DFT results

[r2SCAN+rVV10] orthorhombic Zr2O3Se [Pmm2]: calculated bandgap = 1.7 eV